Calculated properties

* β-Si3N4 [P63/m], Mn on Si's site, charge -1, spin 2, about Cs symmetry, nucleus: Mn with 4 N at 1.85 to 1.93 Å, part of the defect and with the most spin: DD-PBE0 on HSE06 geometries atomic spin population (Voronoi partitioning) 3.650 electrons
* sinoite (disilicon dinitride oxide), hydrogen interstitial next to a phosphorus-on-silicon substitution, charge -1, spin 1/2, about C1 symmetry, nucleus: Si with 1 O at 1.62 Å and 3 N at 1.72 to 1.73 Å, 2.74 Å from the atom with the most spin: r2SCAN on HSE06 geometries (remark: this charge is never the stable one) atomic spin population (Voronoi partitioning) 0.006 electrons
* diamond cubic silicon, tin on a lattice site next to indium on a lattice site, charge 0, spin 1/2, about C3v symmetry, nucleus: Si with 3 Si at 2.34 to 2.35 Å and 1 Sn at 2.52 Å, 2.52 Å from the atom with the most spin, mean of 3 alike: PBEsol on HSE06 geometries atomic spin population (Voronoi partitioning) 0.025 electrons
* monoclinic hafnium oxide, cobalt interstitial, charge +2, spin 1/2, about Ci symmetry, nucleus: Hf with 7 O at 2.02 to 2.27 Å, 3.29 Å from the atom with the most spin, mean of 2 alike: r2SCAN on HSE06 geometries atomic spin population (Voronoi partitioning) 0.000 electrons
* 4H-SiC [P63mc], Ni on Si's site, 4H polytype, charge -1, spin 3/2, on the hexagonal site of Si, about C3v symmetry, nucleus: Si with 4 C at 1.85 to 1.90 Å, 3.08 Å from the atom with the most spin, mean of 3 alike: DD-PBE0 on HSE06 geometries atomic spin population (Voronoi partitioning) 0.016 electrons
* α-quartz silica, copper interstitial next to an aluminum-on-silicon substitution, charge -1, spin 1/2, about C2 symmetry, nucleus: Cu with 2 O at 2.07 Å and 1 Si at 2.30 Å, part of the defect and with the most spin: HSE06 hybrid DFT (remark: this charge is never the stable one) atomic spin population (Voronoi partitioning) 0.324 electrons, local s-channel spin population (PAW-sphere projection) 0.119 electrons, p-orbital spin population in the atom's PAW sphere 0.031 electrons, atomic d spin population ρd (PAW sphere) -0.049 electrons
* zinc-blende SiGe [F-43m], vacancy of Ge next to a vacancy of Si, an ordered alloy, charge -2, spin 1, about Cs symmetry, nucleus: Si with 4 Ge at 2.40 to 2.42 Å, 2.42 Å from the atom with the most spin, mean of 2 alike: DD-PBE0 on HSE06 geometries atomic spin population (Voronoi partitioning) 0.046 electrons